| compound | symmetry | functional | magnetization M [Bohr magnetons per atom] |
|---|---|---|---|
| Ge(AsO4)(OH)·H2O | P-1 | r²SCAN+rVV10 | 0.0 |
| SrIr2Si2 | I4/mmm, No. 139 | r²SCAN | 0.0 |